- BaMgS2 (space group #14): r2SCAN meta-GGA r2SCAN gap without the coupling 2.70 eV
- Cs2NiH6 (space group Fm-3m): r2SCAN meta-GGA r2SCAN gap without the coupling 3.75 eV
- Sr2SiTe2Se2 (space group #11): r2SCAN meta-GGA r2SCAN gap without the coupling 1.34 eV
- Ca3Ga2As4 (space group #58): r2SCAN meta-GGA r2SCAN gap without the coupling 0.59 eV